First-principles data

hafnium copper aluminum silicide (Hf$_3$CuAl$_3$Si$_2$) (space group #189) by DFT-r2SCAN → Hf 5d electron count per atom (filled states) 3.3, occupied Hf 5d band center relative to the Fermi level -2.78 eV, Cu 3d electron count per atom (filled states) 9.6, occupied Cu 3d band center relative to the Fermi level -4.55 eV, Al 3p electron count per atom (filled states) 2.3, occupied Al 3p band center relative to the Fermi level -4.29 eV